Simulation summary

Task: estimate the rev-vdW-DF2//r2SCAN+rVV10 result for the reaction GeH3C4H9(g) → GeH2C4H9* + H* (dissociative adsorption) at the two atoms of one dimer (bare Ge and bare Ge) on 2×1-reconstructed clean Ge(001) (2.56 nm² surface cell) (remark: not checked against measurements).
Answer: adsorption energy before reaction, E(adsorbed) − E(separated) -0.63 eV and E_rxn (product vs. separated reactants) -1.58 eV

Task: estimate the r2SCAN+rVV10 result for the etch step (*Si)2SiBr2 + Br2(g) → (*Si)SiBr3 + *SiBr (Br2 breaking the Si-Si back bond; once the site has reacted with 1 HBr) on Si(111), with one H on each top Si atom (1.15 nm² cell) (remark: not checked against measurements).
Answer: E_ads of the reactant prior to reaction (more negative = stronger binding) -0.41 eV

Task: estimate the HSE06-D3(BJ)//r2SCAN+rVV10 with a ωB97M-V cluster correction result for the reaction O-SiH(NMe2)2* + glycol → O-SiH(NMe2)(OCH2CH2OH)* + HNMe2 (co-reactant's ligand exchange; following O-H* + SiH(NMe2)3 → O-SiH(NMe2)2* + HNMe2; the grafted Si is bonded to one O of the surface) on SiO2(101) (α-cristobalite, 4.9 single silanols/nm²) (1.63 nm² supercell) (remark: not checked against measurements).
Answer: E(pre-reaction complex) − E(surface) − E(gas-phase reactant) -0.98 eV, E_rxn (non-interacting reactants to non-interacting products) -0.56 eV, reaction energy from isolated reactants to adsorbed products (before desorption) -1.31 eV and gaseous product desorption energy 0.75 eV

Task: estimate the r2SCAN+rVV10 result for the reaction O-ZnCl* + H2O → O-Zn(OH)* + HCl (co-reactant's ligand exchange; following O-H* + ZnCl2 → O-ZnCl* + HCl; the grafted Zn is bonded to one O and one OH of the surface) on hydroxylated wurtzite ZnO(0001), with 5.6 bridging OH per nm² (1.08 nm² supercell) (remark: not checked against measurements; includes a rearrangement of the surface; the polar slab has an unscreened field; the reference surface relaxed to a lower form; the surface rearranged as it relaxed).
Answer: E(pre-reaction complex) − E(surface) − E(gas-phase reactant) -1.55 eV

Task: estimate the HSE06-D3(BJ)//r2SCAN+rVV10 result for the reaction SiH3(NiPr2) → SiH3* + NiPr2* (dissociative adsorption) on m-ZrO2(-111) surface, adsorbate-free (1.33 nm² supercell) (remark: not checked against measurements).
Answer: E(pre-reaction complex) − E(surface) − E(gas-phase reactant) -1.57 eV, energy change on forming the product from the separated reactants -1.67 eV and reaction energy referenced to the separated reactants, for the most favorable site found -1.77 eV

Q: What does RPBE//r2SCAN+rVV10 give for the reaction N-H* + HfI4 → N-HfI3* + HI (first ligand exchange) on β-Si3N4(0001) substrate with reactive-site densities of 6.0 NH2/nm² and 6.0 NH/nm² (1.50 nm² surface cell) (remark: not checked against measurements)?
A: The adsorption energy before reaction, E(adsorbed) − E(separated) is 0.33 eV.

Task: estimate the HSE06-D3(BJ)//r2SCAN+rVV10 result for the ligand transfer O* + NbF5 → O-NbF4* + F*, which hands F to a top Sn atom (originally bonded to 5 O) on adsorbate-free rutile-type SnO2(110) (1.29 nm² surface cell) (remark: not checked against measurements; sensitive to the slab's thickness).
Answer: E_ads of the reactant prior to reaction (more negative = stronger binding) -2.35 eV

Q: What does ωB97M-V//r2SCAN+rVV10 give for the ligand transfer O* + SOBr2 → O-SOBr* + Br*, which hands Br to a top Mg atom (originally bonded to 5 O) on (100)-oriented MgO with a clean surface (1.41 nm² surface cell) (remark: not checked against measurements)?
A: The E_ads of the reactant prior to reaction (more negative = stronger binding) is -1.79 eV.

Q: What does RPBE//r2SCAN+rVV10 give for the reaction O-La(C5H5)2* + H2O → O-La(C5H5)(OH)* + CpH (co-reactant's ligand exchange; following O-H* + LaCp3 → O-La(C5H5)2* + CpH; the grafted La is bonded to one O and two OH of the surface) on hydroxylated hexagonal La2O3(0001) surface with 10.0 OH/nm² (1.20 nm² surface cell) (remark: not checked against measurements; the reference surface relaxed to a lower form; the surface rearranged as it relaxed)?
A: The adsorption energy before reaction, E(adsorbed) − E(separated) is -0.35 eV, the reaction energy with both reactants and products at infinite separation is -0.43 eV, the reaction energy from separated reactants to adsorbed products, before desorption is -0.21 eV and the product desorption energy is -0.22 eV.

Task: estimate the HSE06-D3(BJ)//r2SCAN+rVV10 result for the etch step H(g) → H (on the site's neighbour Si), with the surface's Si-Si parted (the first reaction of H• near the Ge-Si back bond of (*Ge)(*Si)(*SiCl)GeCl) on chlorine-passivated Si0.5Ge0.5(100)-2×1 surface with a single Cl bonded to every dimer atom (near the site: one Si that starts bonded to Si at 2.35, Si at 2.37, Si at 2.38 and Ge at 2.41 Å, 1.22 nm² cell) (remark: not checked against measurements; one random arrangement of the alloy).
Answer: E_ads = E(surface + reactant) − E(surface) − E(reactant) -0.03 eV and energy of reaction (infinitely separated reactants to product) -0.96 eV

Task: estimate the HSE06-D3(BJ)//r2SCAN+rVV10 result for the reaction O-SnMe(NMe2)2* + H2O → O-SnMe(NMe2)(OH)* + HNMe2 (co-reactant's ligand exchange; following O-H* + SnMe(NMe2)3 → O-SnMe(NMe2)2* + HNMe2; the grafted Sn is bonded to one O of the surface) on hydroxylated bixbyite In2O3(111), with 3.4 bridging OH per nm² (1.78 nm² cell) (remark: not checked against measurements).
Answer: adsorption energy before reaction, E(adsorbed) − E(separated) -0.92 eV, reaction energy with both reactants and products at infinite separation -0.25 eV, reaction energy from separated reactants to adsorbed products, before desorption -0.64 eV and product desorption energy 0.38 eV

Task: estimate the RPBE//r2SCAN+rVV10 result for the reaction O-H* + SiCl4 → O-SiCl3* + HCl (first ligand exchange) on β-Ga2O3(010) terminated by 5.8 singly coordinated and 5.8 bridging OH per nm² (1.37 nm² supercell) (remark: not checked against measurements; includes a rearrangement of the surface; other bonds change too).
Answer: E(pre-reaction complex) − E(surface) − E(gas-phase reactant) 1.14 eV

Q: What does RPBE//r2SCAN+rVV10 give for the reaction (O)2AlEt* + H2O → (O)2Al(OH)* + C2H6 (co-reactant's ligand exchange; following O-H* + AlEt3 → O-AlEt2* + C2H6 and then O-H* + O-AlEt2* → (O)2AlEt* + C2H6; the grafted Al is bonded to two O and one OH of the surface) on hydroxylated α-Al2O3(0001) with 15.3 bridging OH/nm² (1.37 nm² surface cell) (remark: not checked against measurements)?
A: The adsorption energy before reaction, E(adsorbed) − E(separated) is -0.26 eV, the reaction energy with both reactants and products at infinite separation is -1.63 eV, the reaction energy from separated reactants to adsorbed products, before desorption is -1.48 eV and the product desorption energy is -0.15 eV.

Task: estimate the HSE06-D3(BJ)//r2SCAN+rVV10 result for the reaction O-Ti(NMe2)3* + H2O → O-Ti(NMe2)2(OH)* + HNMe2 (co-reactant's ligand exchange; following O-H* + Ti(NMe2)4 → O-Ti(NMe2)3* + HNMe2; the grafted Ti is bonded to two O and one OH of the surface) on amorphous Ta2O5 with 4.7 OH per nm² (1.27 nm² cell) (remark: not checked against measurements; one patch of a glass that a learned potential made).
Answer: adsorption energy before reaction, E(adsorbed) − E(separated) -0.84 eV and best-site reaction energy including product desorption, from separated reactants to separated products (best of the sites found) -1.26 eV

Task: estimate the r2SCAN+rVV10 result for the reaction CCl4(g) → CCl3* + Cl* (dissociative adsorption; CCl3 goes to the As atom and Cl to the In atom) at a threefold atom at the trench's edge and the dimer atom that it bears (bare In and bare As) on clean InAs(001)-β2(2×4) (2.96 nm² cell) (remark: not checked against measurements).
Answer: adsorption energy before reaction, E(adsorbed) − E(separated) -0.52 eV and E_rxn (product vs. separated reactants) -2.18 eV

Q: What does r2SCAN+rVV10 give for the etch step *Ga + *NH2 + HF(g) → *Ga-F + NH3(g) (HF turning NH2 into NH3; once the site has reacted with 1 HF) on slab of GaN(10-10) with one NH2 adsorbed at each top-layer Ga site and one H at each top-layer N site (0.99 nm² surface cell) (remark: not checked against measurements)?
A: The E_ads = E(surface + reactant) − E(surface) − E(reactant) is -0.70 eV, the E_rxn (non-interacting products minus non-interacting reactants) is -0.58 eV, the ΔE on going from isolated reactants to isolated products at the preferred site among those tested is -0.95 eV and the reaction energy from separated reactants to adsorbed products is -0.93 eV.

Q: What does HSE06-D3(BJ)//r2SCAN+rVV10 give for the etch step CF3I(g) → CF3 (on 1 O and 1 Ti) + I (on 1 Ti) (CF3I breaking its C-I bond) on clean (101) surface of TiO2 (anatase, I4_1/amd) (1.16 nm² surface cell) (remark: not checked against measurements)?
A: The E_ads = E(surface + reactant) − E(surface) − E(reactant) is -0.63 eV and the energy of reaction (infinitely separated reactants to product) is -1.42 eV.

Q: What does RPBE//r2SCAN+rVV10 give for the reaction O-H* + Sn(iPr)(NMe2)3 → O-Sn(iPr)(NMe2)2* + HNMe2 (first ligand exchange) on amorphous InGaZnO4 with a surface OH density of 6.9 nm⁻² (1.16 nm² supercell) (remark: not checked against measurements; one patch of a glass that a learned potential made)?
A: The E(pre-reaction complex) − E(surface) − E(gas-phase reactant) is 0.77 eV, the E_rxn (non-interacting reactants to non-interacting products) is 0.33 eV, the final-state energy with the by-product desorbed, referenced to the isolated reactants (best site found) is -0.67 eV, the reaction energy from isolated reactants to adsorbed products (before desorption) is 0.38 eV and the gaseous product desorption energy is -0.04 eV.

Task: estimate the RPBE//r2SCAN+rVV10 result for the reaction AlCl3 → AlCl2* + Cl* (dissociative adsorption) on uncovered Al(111) surface (1.10 nm² surface cell) (remark: not checked against measurements).
Answer: adsorption energy before reaction, E(adsorbed) − E(separated) -0.42 eV, E_rxn (product vs. separated reactants) -0.07 eV and energy of reaction from isolated reactants to product, at the best site identified -0.17 eV

Q: What does ωB97M-V//r2SCAN+rVV10 give for the ligand transfer F* + Si(CH3)4 → CH3* + SiF(CH3)3, which hands CH3 to a top Y atom (originally bonded to 8 F) on YF3(010) (1.66 nm² cell) (remark: not checked against measurements)?
A: The E_ads of the reactant prior to reaction (more negative = stronger binding) is -0.45 eV, the energy of the separated products relative to the separated reactants is 1.27 eV, the reaction energy from the separated reactants to the adsorbed products, before desorption is 0.49 eV and the E_des of the gaseous product is 0.78 eV.

Q: What does rev-vdW-DF2//r2SCAN+rVV10 give for the ligand transfer O* + COCl2 → O-COCl* + Cl*, which hands Cl to a top Hf atom (originally bonded to 6 O) on clean (-111) facet of m-HfO2 (1.31 nm² surface cell) (remark: not checked against measurements)?
A: The E_ads of the reactant prior to reaction (more negative = stronger binding) is -0.72 eV, the product energy with respect to the separated reactants is -2.49 eV and the E_rxn at the lowest-energy site found, separated reactants → product is -2.68 eV.

Task: estimate the RPBE//r2SCAN+rVV10 result for the etch step *Zr + *NH2 + HCl(g) → *Zr-Cl + NH3(g) (HCl turning NH2 into NH3; once the site has reacted with 2 HCl) on (100)-oriented ZrN with a clean surface (1.36 nm² surface cell) (remark: not checked against measurements).
Answer: E_ads of the reactant prior to reaction (more negative = stronger binding) -0.40 eV, energy of the separated products relative to the separated reactants -1.00 eV and reaction energy from the separated reactants to the adsorbed products, before desorption -1.96 eV

Task: estimate the rev-vdW-DF2//r2SCAN+rVV10 result for the reaction CCl4(g) → CCl3* + Cl* (dissociative adsorption; CCl3 goes to the P atom and Cl to the In atom) at the two atoms of one dimer (bare In and bare P) on clean InP(001)-2×4 with mixed dimers (2.77 nm² cell) (remark: not checked against measurements).
Answer: adsorption energy before reaction, E(adsorbed) − E(separated) -0.37 eV and E_rxn (product vs. separated reactants) -2.17 eV

Task: estimate the rev-vdW-DF2//r2SCAN+rVV10 result for the reaction BH3 → BH2* + H* (dissociative adsorption) on uncovered Co(0001) surface (0.84 nm² surface cell) (remark: not checked against measurements).
Answer: adsorption energy before reaction, E(adsorbed) − E(separated) -2.28 eV, E_rxn (product vs. separated reactants) -2.20 eV and energy of reaction from isolated reactants to product, at the best site identified -2.23 eV